Computed values

Crystal & Case & Method & Remark & Result \\
\hline
densified form of amorphous SiO$_2$ & one CH4 molecule & transition-state theory on PBE0-D3(BJ) on r2SCAN+rVV10 geometries & not checked against measurements; the glass is a bond-switching model; uncertain by an order of magnitude or more; a real film may be far more permeable & common logarithm of the infinite-dilution permeability in mol m⁻¹ s⁻¹ Pa⁻¹ at T = 25 °C (median of 5 supercells) -62.5; common logarithm of the infinite-dilution permeability in mol m⁻¹ s⁻¹ Pa⁻¹ at T = 200 °C (median of 5 supercells) -45.2; common logarithm of the infinite-dilution permeability in mol m⁻¹ s⁻¹ Pa⁻¹ at T = 400 °C (median of 5 supercells) -36.5; common logarithm of the infinite-dilution permeability in mol m⁻¹ s⁻¹ Pa⁻¹ at T = 900 °C (median of 5 supercells) -27.5 \\
amorphous Si3N4 & one Ne atom, at one cell's bottleneck, in a ring of 5 Si and 5 N atoms, centred 2.01 Å from the nearest atom of the undisturbed glass, closest contact Ne to N 2.23 Å & transition-state theory on r2SCAN+rVV10 & not checked against measurements; a learned potential made the glass; uncertain by an order of magnitude or more; a real film may be far more permeable & common logarithm of that cell's permeation coefficient in mol/(m s Pa) for a dilute gas at 25 °C -63.0; common logarithm of that cell's permeation coefficient in mol/(m s Pa) for a dilute gas at 200 °C -45.0; common logarithm of that cell's permeation coefficient in mol/(m s Pa) for a dilute gas at 400 °C -35.8; common logarithm of that cell's permeation coefficient in mol/(m s Pa) for a dilute gas at 900 °C -26.6 \\
a-Si$_4$O$_5$N$_2$ & one Ne atom & transition-state theory on r2SCAN on r2SCAN+rVV10 geometries & not checked against measurements; a learned potential made the glass; uncertain by an order of magnitude or more; a real film may be far more permeable; in some cells the top is approximate, as no saddle converged, or the barrier is only a lower bound for its path & common logarithm of the infinite-dilution permeability in mol m⁻¹ s⁻¹ Pa⁻¹ at T = 25 °C (median of 5 supercells) -27.0; common logarithm of the infinite-dilution permeability in mol m⁻¹ s⁻¹ Pa⁻¹ at T = 200 °C (median of 5 supercells) -22.0; common logarithm of the infinite-dilution permeability in mol m⁻¹ s⁻¹ Pa⁻¹ at T = 400 °C (median of 5 supercells) -19.5; common logarithm of the infinite-dilution permeability in mol m⁻¹ s⁻¹ Pa⁻¹ at T = 900 °C (median of 5 supercells) -16.9 \\
BPSG with an atomic ratio B:P:Si = 3:2:14 (modeled as Si$_{28}$B$_6$P$_4$O$_{75}$) & one Cl2 molecule & transition-state theory on rev-vdW-DF2 on r2SCAN+rVV10 geometries & not checked against measurements; the glass is a bond-switching model; uncertain by an order of magnitude or more; a real film may be far more permeable; in some cells a lower path may be missing & common logarithm of the infinite-dilution permeability in mol m⁻¹ s⁻¹ Pa⁻¹ at T = 200 °C (median of 5 supercells) -31.3; common logarithm of the infinite-dilution permeability in mol m⁻¹ s⁻¹ Pa⁻¹ at T = 400 °C (median of 5 supercells) -26.7; common logarithm of the infinite-dilution permeability in mol m⁻¹ s⁻¹ Pa⁻¹ at T = 900 °C (median of 5 supercells) -22.0 \\
a-Si$_2$N$_2$O & one Kr atom & transition-state theory on r2SCAN+rVV10 & not checked against measurements; a learned potential made the glass; uncertain by an order of magnitude or more; a real film may be far more permeable & common logarithm of the infinite-dilution permeability in mol m⁻¹ s⁻¹ Pa⁻¹ at T = 25 °C (median of 5 supercells) -124.3; common logarithm of the infinite-dilution permeability in mol m⁻¹ s⁻¹ Pa⁻¹ at T = 200 °C (median of 5 supercells) -83.8; common logarithm of the infinite-dilution permeability in mol m⁻¹ s⁻¹ Pa⁻¹ at T = 400 °C (median of 5 supercells) -63.3; common logarithm of the infinite-dilution permeability in mol m⁻¹ s⁻¹ Pa⁻¹ at T = 900 °C (median of 5 supercells) -42.5 \\
amorphous SiOCN containing 11 atomic percent hydrogen (modeled as Si$_{40}$O$_{40}$N$_{18}$C$_{10}$H$_{14}$) & one HCl molecule & transition-state theory on r2SCAN on r2SCAN+rVV10 geometries & not checked against measurements; the glass is a bond-switching model; may hold only below about 10^3 Pa; for the intact gas, which may also react with the glass; uncertain by an order of magnitude or more; a real film may be far more permeable & common logarithm of the infinite-dilution permeability in mol m⁻¹ s⁻¹ Pa⁻¹ at T = 25 °C (median of 5 supercells) -39.5 \\
methyl-terminated OSG (SiCOH) with Me/Si = 1.0 (Si$_{22}$C$_{22}$O$_{33}$H$_{66}$ cell) & one He atom, at the bottleneck of one cell, in a ring of 14 Si and 14 O atoms, centered 1.59 Å from the nearest atom of the unperturbed glass, shortest contact He–H 2.17 Å & transition-state theory on r2SCAN+rVV10 & not checked against measurements; the glass is a bond-switching model; uncertain by an order of magnitude or more; a real film may be far more permeable & common logarithm of that cell's permeation coefficient in mol/(m s Pa) for a dilute gas at 25 °C -17.3; common logarithm of that cell's permeation coefficient in mol/(m s Pa) for a dilute gas at 200 °C -15.7; common logarithm of that cell's permeation coefficient in mol/(m s Pa) for a dilute gas at 400 °C -14.8 \\
a-Al$_3$O$_3$N & one Ar atom, in the ring of 5 Al, 1 N and 4 O forming one cell's limiting constriction, whose centre lies 1.76 Å from the nearest atom of the undistorted network, shortest contact 2.42 Å for Ar···O & transition-state theory on r2SCAN+rVV10 & not checked against measurements; a learned potential made the glass; bonds of the glass change; uncertain by an order of magnitude or more; a real film may be far more permeable & common logarithm of that cell's permeation coefficient in mol/(m s Pa) for a dilute gas at 25 °C -99.3; common logarithm of that cell's permeation coefficient in mol/(m s Pa) for a dilute gas at 200 °C -67.9; common logarithm of that cell's permeation coefficient in mol/(m s Pa) for a dilute gas at 400 °C -52.1 \\
a-C:H (36 at.% H, C$_{96}$H$_{54}$) & one CO2 molecule & transition-state theory on PBE0-D3(BJ) on r2SCAN+rVV10 geometries & not checked against measurements; the glass is a bond-switching model; for the intact gas, which may also react with the glass; uncertain by an order of magnitude or more; a real film may be far more permeable & common logarithm of the infinite-dilution permeability in mol m⁻¹ s⁻¹ Pa⁻¹ at T = 200 °C (median of 5 supercells) -37.0; common logarithm of the infinite-dilution permeability in mol m⁻¹ s⁻¹ Pa⁻¹ at T = 400 °C (median of 5 supercells) -30.8 \\
a-Si:H with 10 at.% H (H$_{12}$Si$_{108}$ model) & one H2 molecule & transition-state theory on rev-vdW-DF2 on r2SCAN+rVV10 geometries & not checked against measurements; a learned potential made the glass; for the intact gas, which may also react with the glass; uncertain by an order of magnitude or more; a real film may be far more permeable; in some cells the gas only turns or shifts at the saddle, or the barrier is only a lower bound for its path & common logarithm of the infinite-dilution permeability in mol m⁻¹ s⁻¹ Pa⁻¹ at T = 25 °C (median of 5 supercells) -35.6; common logarithm of the infinite-dilution permeability in mol m⁻¹ s⁻¹ Pa⁻¹ at T = 200 °C (median of 5 supercells) -27.1; common logarithm of the infinite-dilution permeability in mol m⁻¹ s⁻¹ Pa⁻¹ at T = 400 °C (median of 5 supercells) -22.8 \\
OH-containing amorphous SiO$_2$ (OH/Si molar ratio 1/6, cell composition Si$_{36}$O$_{75}$H$_6$) & one CO2 molecule & transition-state theory on r2SCAN+rVV10 & not checked against measurements; the glass is a bond-switching model; may hold only below about 10^4 Pa; uncertain by an order of magnitude or more; a real film may be far more permeable; in some cells a lower path may be missing & common logarithm of the infinite-dilution permeability in mol m⁻¹ s⁻¹ Pa⁻¹ at T = 25 °C (median of 5 supercells) -24.1 \\
organosilicate glass (SiCOH) with CH3/Si = 1/3 (Si$_{30}$C$_{10}$O$_{55}$H$_{30}$ model) & one H2 molecule, at the limiting aperture of a single model cell, centered 2.27 Å from the closest atom of the undeformed glass, with a nearest contact of 2.19 Å from diffusant H to network H & transition-state theory on r2SCAN+rVV10 & not checked against measurements; the glass is a bond-switching model; the gas only turns or shifts at the saddle; the top is approximate, as no saddle converged; uncertain by an order of magnitude or more; a real film may be far more permeable & common logarithm of that cell's permeation coefficient in mol/(m s Pa) for a dilute gas at 25 °C -15.5; common logarithm of that cell's permeation coefficient in mol/(m s Pa) for a dilute gas at 200 °C -14.5; common logarithm of that cell's permeation coefficient in mol/(m s Pa) for a dilute gas at 400 °C -13.9 \\
a-ZrO$_2$ & one Kr atom & transition-state theory on r2SCAN+rVV10 & not checked against measurements; a learned potential made the glass; may be too low, as a cell with no path isn't counted; uncertain by an order of magnitude or more; a real film may be far more permeable; in some cells a lower path may be missing, or one of the path's saddles is unconfirmed, so the barrier may be too low & common logarithm of the infinite-dilution permeability in mol m⁻¹ s⁻¹ Pa⁻¹ at T = 25 °C (median of 4 supercells) -120.0; common logarithm of the infinite-dilution permeability in mol m⁻¹ s⁻¹ Pa⁻¹ at T = 200 °C (median of 4 supercells) -81.0; common logarithm of the infinite-dilution permeability in mol m⁻¹ s⁻¹ Pa⁻¹ at T = 400 °C (median of 4 supercells) -61.3 \\
amorphous BN with sp² bonding & one N2 molecule, at one cell's bottleneck, in a ring of 5 B and 5 N atoms, centred 1.93 Å from the nearest atom of the undisturbed glass, closest contact N to B 1.95 Å & transition-state theory on r2SCAN+rVV10 & not checked against measurements; the glass is a bond-switching model; for the intact gas, which may also react with the glass; uncertain by an order of magnitude or more; a real film may be far more permeable & common logarithm of that cell's permeation coefficient in mol/(m s Pa) for a dilute gas at 25 °C -110.6; common logarithm of that cell's permeation coefficient in mol/(m s Pa) for a dilute gas at 200 °C -75.7; common logarithm of that cell's permeation coefficient in mol/(m s Pa) for a dilute gas at 400 °C -58.1 \\
hydrogenated amorphous SiCN with 39 atomic percent hydrogen (simulated as Si$_{36}$N$_{22}$C$_{28}$H$_{54}$) & one He atom, bottleneck of one cell, d(center–nearest atom) = 1.96 Å in the unperturbed host, guest–host d$_{min}$ = 2.09 Å for He···H & transition-state theory on r2SCAN+rVV10 & not checked against measurements; the glass is a bond-switching model; uncertain by an order of magnitude or more; a real film may be far more permeable & common logarithm of that cell's permeation coefficient in mol/(m s Pa) for a dilute gas at 25 °C -14.8; common logarithm of that cell's permeation coefficient in mol/(m s Pa) for a dilute gas at 200 °C -14.1; common logarithm of that cell's permeation coefficient in mol/(m s Pa) for a dilute gas at 400 °C -13.7 \\
a-Nb$_2$O$_5$ & one H2 molecule & transition-state theory on PBE0-D3(BJ) on r2SCAN+rVV10 geometries & not checked against measurements; a learned potential made the glass; uncertain by an order of magnitude or more; a real film may be far more permeable & common logarithm of the infinite-dilution permeability in mol m⁻¹ s⁻¹ Pa⁻¹ at T = 25 °C (median of 5 supercells) -26.5; common logarithm of the infinite-dilution permeability in mol m⁻¹ s⁻¹ Pa⁻¹ at T = 200 °C (median of 5 supercells) -21.6; common logarithm of the infinite-dilution permeability in mol m⁻¹ s⁻¹ Pa⁻¹ at T = 400 °C (median of 5 supercells) -19.1 \\
a-Al$_2$SiO$_5$ & one N2 molecule, in the ring of 4 Al, 2 Si and 6 O forming one cell's limiting constriction, whose centre lies 1.95 Å from the nearest atom of the undistorted network, shortest contact 2.46 Å for N···O & transition-state theory on r2SCAN+rVV10 & not checked against measurements; a learned potential made the glass; bonds of the glass change; uncertain by an order of magnitude or more; a real film may be far more permeable & common logarithm of that cell's permeation coefficient in mol/(m s Pa) for a dilute gas at 25 °C -53.7; common logarithm of that cell's permeation coefficient in mol/(m s Pa) for a dilute gas at 200 °C -39.4; common logarithm of that cell's permeation coefficient in mol/(m s Pa) for a dilute gas at 400 °C -32.1; common logarithm of that cell's permeation coefficient in mol/(m s Pa) for a dilute gas at 900 °C -24.7 \\
amorphous SiBCN containing 8 atomic percent hydrogen (modeled as Si$_{28}$B$_{24}$N$_{54}$C$_8$H$_{10}$) & one H2O molecule & transition-state theory on r2SCAN on r2SCAN+rVV10 geometries & not checked against measurements; the glass is a bond-switching model; may hold only below about 10^-3 Pa; for the intact gas, which may also react with the glass; may be too low, as a cell with no path isn't counted; uncertain by an order of magnitude or more; a real film may be far more permeable; in some cells what the saddle joins is unconfirmed, or the barrier is only a lower bound for its path, or a lower path may be missing, or the gas only turns or shifts at the saddle & common logarithm of the infinite-dilution permeability in mol m⁻¹ s⁻¹ Pa⁻¹ at T = 25 °C (median of 4 supercells) -24.9 \\
amorphous Si$_{42}$C$_{10}$O$_{64}$ cell representing H-free SiOC with 9 at.% C & one NO molecule & transition-state theory on r2SCAN+rVV10 & not checked against measurements; the glass is a bond-switching model; the search can miss sites where the gas takes an electron or reacts; uncertain by an order of magnitude or more; a real film may be far more permeable; in some cells what the saddle joins is unconfirmed, or the top is approximate, as no saddle converged, or the barrier is only a lower bound for its path & common logarithm of the infinite-dilution permeability in mol m⁻¹ s⁻¹ Pa⁻¹ at T = 25 °C (median of 5 supercells) -20.8; common logarithm of the infinite-dilution permeability in mol m⁻¹ s⁻¹ Pa⁻¹ at T = 200 °C (median of 5 supercells) -18.8; common logarithm of the infinite-dilution permeability in mol m⁻¹ s⁻¹ Pa⁻¹ at T = 400 °C (median of 5 supercells) -17.7; common logarithm of the infinite-dilution permeability in mol m⁻¹ s⁻¹ Pa⁻¹ at T = 900 °C (median of 5 supercells) -16.5 \\
fluorosilicate glass (SiOF) with 7 atomic percent fluorine (model composition Si$_{36}$F$_8$O$_{68}$) & one H2O molecule & transition-state theory on PBE0-D3(BJ) on r2SCAN+rVV10 geometries & not checked against measurements; the glass is a bond-switching model; may hold only below about 10^4 Pa; uncertain by an order of magnitude or more; a real film may be far more permeable; in some cells one of the path's saddles is unconfirmed, so the barrier may be too low & common logarithm of the infinite-dilution permeability in mol m⁻¹ s⁻¹ Pa⁻¹ at T = 25 °C (median of 5 supercells) -17.4 \\
hydrogenated amorphous silicon nitride (a-SiN:H, 20 at.% H, Si$_{44}$N$_{62}$H$_{26}$ supercell) & one NO molecule & transition-state theory on r2SCAN on r2SCAN+rVV10 geometries & not checked against measurements; the glass is a bond-switching model; the search can miss sites where the gas takes an electron or reacts; for the intact gas, which may also react with the glass; uncertain by an order of magnitude or more; a real film may be far more permeable; in some cells the gas is partly an ion, which semilocal DFT favours, or the gas reacts beyond the saddle, or some of the gas's spin passes to the glass & common logarithm of the infinite-dilution permeability in mol m⁻¹ s⁻¹ Pa⁻¹ at T = 25 °C (median of 5 supercells) -53.4; common logarithm of the infinite-dilution permeability in mol m⁻¹ s⁻¹ Pa⁻¹ at T = 200 °C (median of 5 supercells) -39.6; common logarithm of the infinite-dilution permeability in mol m⁻¹ s⁻¹ Pa⁻¹ at T = 400 °C (median of 5 supercells) -32.6 \\
phosphosilicate glass (P/Si molar ratio 0.125, simulated as Si$_{32}$P$_4$O$_{74}$) & one Kr atom & transition-state theory on r2SCAN on r2SCAN+rVV10 geometries & not checked against measurements; the glass is a bond-switching model; uncertain by an order of magnitude or more; a real film may be far more permeable; in some cells the gas only turns or shifts at the saddle, or counted from a lower form of the glass & common logarithm of the infinite-dilution permeability in mol m⁻¹ s⁻¹ Pa⁻¹ at T = 25 °C (median of 5 supercells) -45.4; common logarithm of the infinite-dilution permeability in mol m⁻¹ s⁻¹ Pa⁻¹ at T = 200 °C (median of 5 supercells) -33.9; common logarithm of the infinite-dilution permeability in mol m⁻¹ s⁻¹ Pa⁻¹ at T = 400 °C (median of 5 supercells) -28.1; common logarithm of the infinite-dilution permeability in mol m⁻¹ s⁻¹ Pa⁻¹ at T = 900 °C (median of 5 supercells) -22.2 \\
hydrogenated amorphous silicon carbonitride (SiCN:H) with 21% H (modelled as Si46N32C26H28) & one H2 molecule, at one cell's bottleneck, in a ring of 8 Si, 4 C and 4 N atoms, centred 1.62 Å from the nearest atom of the undisturbed glass, closest contact H to H 1.57 Å & transition-state theory on r2SCAN+rVV10 & not checked against measurements; the glass is a bond-switching model; for the intact gas, which may also react with the glass; uncertain by an order of magnitude or more; a real film may be far more permeable & common logarithm of that cell's permeation coefficient in mol/(m s Pa) for a dilute gas at 25 °C -24.8; common logarithm of that cell's permeation coefficient in mol/(m s Pa) for a dilute gas at 200 °C -20.5; common logarithm of that cell's permeation coefficient in mol/(m s Pa) for a dilute gas at 400 °C -18.3 \\
organosilicate glass (SiCOH) with CH3/Si = 2/3 (Si$_{27}$C$_{18}$O$_{45}$H$_{54}$ model) & one HF molecule, at the limiting aperture of a single model cell, centered 2.43 Å from the closest atom of the undeformed glass, with a nearest contact of 2.20 Å from diffusant H to network H & transition-state theory on r2SCAN+rVV10 & not checked against measurements; the glass is a bond-switching model; may hold only below about 10^3 Pa; a lower path may be missing; uncertain by an order of magnitude or more; a real film may be far more permeable & common logarithm of that cell's permeation coefficient in mol/(m s Pa) for a dilute gas at 25 °C -9.9 \\